DFT-PBEsol predicts that monoclinic Cu2GeS3 (Cc) (-1% biaxial strain in the (100) plane) has an energy relative to the unstrained structure of 2.071 meV/atom and an avg. in-plane stress (+ = tension) of -1.715 GPa.